DFT results

We ran PBEsol on the (21-30) NiAs-type IrSb surface and found that its surface energy per unit area is 1.22 J m-2.